DFT results

Task: estimate the PBE result for Ti4Ni3P8 (No. 115) (-2.4% biaxial strain parallel to (001)).
Answer: strain perpendicular to the (001) plane 2.441 %

Task: estimate the PBEsol result for CuAu-ordered AlInAs2 (No. 115) (+1.2% biaxial strain parallel to (001)).
Answer: strain perpendicular to the (001) plane -1.336 %

Task: estimate the PBEsol result for layered perovskite Sr2MoO4 (No. 139) (-1.5% biaxial strain parallel to (001)).
Answer: strain perpendicular to the (001) plane 0.991 %

Task: estimate the rVV10 result for ZnO (No. 123) (-2.4% biaxial strain parallel to (001)).
Answer: strain perpendicular to the (001) plane -0.340 %